| compound | symmetry | case | lab value | method | result |
|---|---|---|---|---|---|
| trigonal WVS2Se2 | No. 156 | -2% equibiaxial strain in (0001) | - | PBE+D3(BJ) | length of lattice vector a 3.151 Å; cell length c 12.32 Å; ρ 7.158 g cm⁻³; ⟨d_NN⟩ 2.405 Å; distance from tungsten to the closest atom in its first coordination shell 2.397 Å; maximum distance from W to its first-shell neighbors 2.522 Å |
| tetragonal TiNbCu3 | No. 107 | +1.5% equibiaxial strain in (001) | - | DFT (LDA) | density of states within about 0.2 eV of the Fermi energy 0.633 states/eV per atom; largest single-site spin moment (m_max) 0.000 μ_B |
| hexagonal CsBa2AsBr2 | No. 187 | - | - | DFT-PBE | incompressibility 20 GPa |
| tetragonal Ca2ScTaO6 | No. 87 | - | - | DFT-PBE | computed minimum vertical band gap 3.615 eV |
| Zr3Se5S | - | sheet, lattice parameters set to Sn3Se5S values | - | DFT-PBE | computed VBM–CBM gap 0.8 eV |
| WNb6 | Fmmm | -1.2% uniaxial strain along [100] | - | GFN1-xTB (tight binding) | strain energy per atom 0.762 meV atom⁻¹; uniaxial tensile stress (negative in compression) -1.372 GPa |
| hexagonal WO3 | No. 191 | - | WO3 (P21/c): electron mass = 0.9 m_e (298 K, approximate value) | DFT-PBEsol | average electron effective mass 0.25 m_e |
| orthorhombic HfTiO4 | No. 31 | - | HfTiO4 (orthorhombic, Pbcn): optical gap = 3.42 eV (film, as deposited, indirect allowed transition, XPS Hf:Ti 0.48:0.52, optical absorption) | DFT-PBEsol | computed VBM–CBM gap 2.0 eV |